First-principles data

According to HSE, a Si dangling-bond site (neighbours: two C, one O) near the SiO2-on-3C-SiC(001) interface (0.8 Å into the 3C-SiC from interface 1, total charge +1, reaction: Si-H + H on an anion → bare Si + H2) (remark: one path at one site in one model; this method missed its lab check) has an energy of the initial state relative to the neutral dangling bond alone, H2 in the gas and a hole at the valence edge of 3C-SiC of -1.91 eV and an energy of the final state relative to the neutral dangling bond alone, H2 in the gas and a hole at the valence edge of 3C-SiC of -1.67 eV.
At the RPBE level, an ordered alloy with Mg substituting for 1 of 16 Cu atoms in Cu (No. 225) (charge-neutral Cu15Mg supercell (Im-3m)) shows a lattice constant a_avg expressed for the parent unit cell of 3.710 Å.